| Formula | Symmetry | Case | Theory | Remark | Result |
|---|---|---|---|---|---|
| H₂Mn₂O₃ | P-3m1 | - | sX-LDA | not the ground state | average volume per atom 9.3 Å³ per atom |
| CoCuAl₃ | I4mm | in the unit cell of RuCuAl₃ | v2-sregTM | - | net magnetic moment μ 0.17 μB per atom |